Computed values

PET-OMAD-S (machine-learned potential) run on WMoO6 (Fm-3m), +2.4% biaxial strain in the (001) plane finished: volume = 14.3 Å³/atom
PBE run on YSc6InN8 (C2/m), at 9 GPa finished: volume = 11.6 Å³/atom